First-principles data

[DFT (r2SCAN)] lithium manganese copper phosphide (Li₃Mn₇Cu₃P₇) (Cm, monoclinic): magnetic moment per atom = 0.00 μB/atom
[DFT (r2SCAN)] VCrMnAl (F-43m): magnetic moment per atom = 0.75 μB/atom
[DFT-PBE] K₄As₂O₇ (Cm, monoclinic): magnetic moment per atom = 0.00 μB/atom
[DFT (r2SCAN)] lithium copper oxide (Li₅CuO₃) (Immm, orthorhombic): magnetic moment per atom = 0.00 μB/atom